Calculated properties

transition-state theory on ωB97M-V//r2SCAN+rVV10 gives the reaction O-Mn(C5H5)* + N2H4 → O-Mn(NHNH2)* + CpH (co-reactant's ligand exchange; following O-H* + MnCp2 → O-Mn(C5H5)* + CpH; the grafted Mn is bonded to one O and one OH of the surface) on OH-terminated α-cristobalite SiO₂(101), 4.9 single SiOH/nm² (1.63 nm² simulation cell) (remark: r2SCAN+rVV10 missed its lab check on barriers; the products lie above the transition state; the reference surface isn't in its lowest form) a log rate (base 10, s⁻¹ per free site) with the gas at 1 Torr as the initial state, at 200 °C of -1.7, a log rate (base 10, s⁻¹ per free site) with the gas at 1 Torr as the initial state, at 300 °C of -1.3, a log rate (base 10, s⁻¹ per free site) with the gas at 1 Torr as the initial state, at 400 °C of -1.0, a log10(k/s⁻¹) from the adsorbed state at 100 °C of -4.1, a log10(k/s⁻¹) from the adsorbed state at 200 °C of -0.6 and a log10(k/s⁻¹) from the adsorbed state at 300 °C of 1.6.

transition-state theory on ωB97M-V//r2SCAN+rVV10 with a CCSD(T) cluster correction gives the ligand transfer F* + GeCl4 → Cl* + GeFCl3, which hands Cl to a top Si atom (originally bonded to 3 N and 1 F) on β-Si₃N₄(0001) at a coverage of 6.0 F nm⁻² plus 6.0 NH nm⁻² (in-plane supercell area: 1.50 nm2) (remark: r2SCAN+rVV10 missed its lab check on barriers) a lg(r/s⁻¹) per free surface site at 150 °C, starting from the gas at a pressure of 1 Torr of -28.0, a lg(r/s⁻¹) per free surface site at 250 °C, starting from the gas at a pressure of 1 Torr of -22.4, a lg(r/s⁻¹) per free surface site at 350 °C, starting from the gas at a pressure of 1 Torr of -18.6, a log10(k/s⁻¹) from the adsorbed state at 150 °C of -21.2, a log10(k/s⁻¹) from the adsorbed state at 250 °C of -14.9 and a log10(k/s⁻¹) from the adsorbed state at 350 °C of -10.6.